DFT results

| Crystal | System | Theory | Remark | Result |
|---|---|---|---|---|
| isolated slab with 6 metal-atom layers built from bulk ferroelectric Pca21 Hf0.5Zr0.5O2 in the (111) orientation | polar axis c, Hf and Zr in alternate planes, with 1 × (OH⁻ added on the positive face and H⁺ added on the negative face), doped with 1 Ti for Hf per 45 Å² cell, dopants in the outermost cation layer at the polarization's negative face | r2SCAN on r2SCAN+rVV10 geometries | not checked against measurements | doping reaction energy (reactant: rutile TiO2, by-product: monoclinic HfO2) 0.100 eV per Ti |
| isolated slab with 6 metal-atom layers built from bulk ferroelectric Pca21 ZrO2 in the (010) orientation | c-polar, clean 2×1 slab cell, 1 Ti substituting Zr per 54 Å² cell, dopants mid-film | r2SCAN+rVV10 | not checked against measurements | doping reaction energy (reactant: rutile TiO2, by-product: monoclinic ZrO2) -0.009 eV per Ti; magnitude of the change in the vacuum-level step ΔE_vac due to doping 0.19 eV |